Computed values

Formula	Space group	System	Functional	E_vac − E_F [eV]
Ta4AuC2As(11-20) slab	P-6m2	8.1-Å-thick slab	DFT-PBEsol	4.21